Calculated properties

| formula | symmetry | theory | result |
|---|---|---|---|
| rhombohedral BiInS$_2$ | No. 160 | r²SCAN+rVV10 | electron density-of-states effective mass 0.82 m_e; N$_C$ (300 K) 1.9e+19 cm^-3; energy separation to the next conduction band 1.25 eV; hole effective mass 0.44 m_e; density-of-states mass m$_d$* for holes 0.61 m_e; effective density of states at the valence band edge at room temperature 1.2e+19 cm^-3 |
| tetragonal Fr$_3$Sn$_2$Br$_7$ | No. 139 | HSE06 | calculated E$_g$ (direct) 1.32 eV; calculated energy gap including spin-orbit interaction 1.09 eV; calculated min. direct gap (incl. SOC) 1.09 eV |